optB88-vdW//rev-vdW-DF2 gives the reaction Ru(Me-amd)2(CO)2* → Ru(Me-amd)(CO)2* + Me-amd* on Ru(0001) precovered with 1.9 Me-amd per nm² (1.59 nm² cell, Me-amd: N,N'-dimethylacetamidinate) (remark: the same calculation in rev-vdW-DF2 missed its lab check on clean surfaces' barriers; the clean surface was searched harder than the layer; it binds differently on the clean surface) a ΔETS relative to the clean surface (gas-phase reference for both) of 1.26 eV.

r2SCAN+rVV10//rev-vdW-DF2 predicts that HCOOH* dissociating to HCO* + OH* on Rh(211) carrying 1.7 preadsorbed (Cp) per square nanometre (simulation cell of 1.78 nm² in the surface plane) (remark: the same calculation in rev-vdW-DF2 missed its lab check on clean surfaces' barriers; the search may have missed a lower arrangement of the layer; the slab's lower magnetic state isn't used; the clean surface's cell may differ in width) has a ΔETS relative to the clean surface (gas-phase reference for both) of -0.03 eV.